First-principles data

compound & system & method & remark & quadrupole coupling C_Q of ¹⁷O [MHz] \\
\hline
InGaZnO$_4$ (amorphous, quench rate = 3 K/ps) & O atom (bonded to 3 In and 1 Ga; 3.29 Å from the defect) at an O vacancy holding two H (charge 0; as two H on metals; the missing O was bonded to 2 In and 1 Ga; nearest metals Ga at 1.9 Å, In at 2.0 Å, In at 2.5 Å, Zn at 3.1 Å and Ga at 3.4 Å) & LAK on r²SCAN geometries & such values missed their lab check; a learned potential made the glass & 4.04 \\